Computed values

Calculations on the (10-10) surface of VAl5 [P6322] (8.4 Å film) with r2SCAN+D3(BJ) yield a N(E) within ~0.2 eV of E_F of 0.476 states/eV per atom, a spin polarization near E_F of -8.69 % and a largest local magnetic moment (spin contribution) of 2.502 μB. With PBEsol, we obtain for Hf2Pd2Au [No. 63] a N(E) within ~0.2 eV of E_F of 0.560 states/eV per atom, a G_VRH of 58.09 GPa, a VRH Young's modulus of 156.2 GPa, a Voigt-Reuss-Hill Poisson ratio ν_VRH of 0.344, a longitudinal sound speed in the polycrystalline material of 4.103 km s⁻¹ and a transverse elastic wave velocity in the polycrystal of 1.999 km s⁻¹. With vdW-DF, we obtain for a (0 0 1)-oriented AuAgSn2 surface [No. 11] (21.1 Å thick film) (remark: doubtful) a N(E) within ~0.2 eV of E_F of 0.383 states/eV per atom. Calculations on W3CrB4 [Imm2] with HSE06 yield a N(E) within ~0.2 eV of E_F of 0.289 states/eV per atom. With r2SCAN+D3(BJ), we obtain for a (10-10)-oriented LaRhIn surface [No. 189] (13.1 Å thick film) a N(E) within ~0.2 eV of E_F of 0.691 states/eV per atom. With PBEsol, we obtain for V4MoMn5 [No. 123] a N(E) within ~0.2 eV of E_F of 0.513 states/eV per atom. Calculations on a (1 1 0)-oriented V8Co surface [No. 139] (18.5 Å thick film) with r2SCAN+rVV10 yield a N(E) within ~0.2 eV of E_F of 1.092 states/eV per atom. Calculations on the (100) surface of La2Sc2Bi2P [I4/mmm] (7.3 Å film) with r2SCAN yield a N(E) within ~0.2 eV of E_F of 1.153 states/eV per atom. Calculations on a (0 1 0)-oriented IrIn surface [No. 12] (8.9 Å thick film) with HSE06 yield a N(E) within ~0.2 eV of E_F of 0.508 states/eV per atom. With HSE12s, we obtain for the (11-20) surface of HfZrBiSb [P-3m1] (4.1 Å film) a N(E) within ~0.2 eV of E_F of 0.487 states/eV per atom. Calculations on a (1 0 0)-oriented Hf2Ga2Al surface [No. 43] (11.6 Å thick film) with HSE03 yield a N(E) within ~0.2 eV of E_F of 0.456 states/eV per atom. With r2SCAN+rVV10, we obtain for Pb2FeBiO6 [C2/m] (remark: not the ground state) a N(E) within ~0.2 eV of E_F of 0.027 states/eV per atom, a spin polarization near E_F of 40.99 % and a largest local magnetic moment (spin contribution) of 2.569 μB.